Calculated properties

Within r2SCAN+rVV10, the removal of one surface atom as SiCl3(g) on clean p(2×2)-reconstructed Si(100) surface with asymmetric (buckled) dimers after uptake of 10.2 Cl atoms/nm² (surface unit cell of 1.18 nm²) (remark: not checked against measurements; a rebuilt layer, which a real surface needn't reach; an upper bound) is found to have a removal energy at the easiest site found, with any ligands taken from the surface of 2.81 eV. The removal of one surface atom as HfF4(g) on restructured a-HfO2 with F after adsorption of 6.7 HF molecules per nm² (surface unit cell of 1.20 nm²) was studied in RPBE//r2SCAN+rVV10 (remark: not checked against measurements; a rebuilt layer, which a real surface needn't reach; an upper bound; one patch of a glass that a learned potential made), where its removal energy at the easiest site found, with any ligands taken from the surface equals 0.80 eV.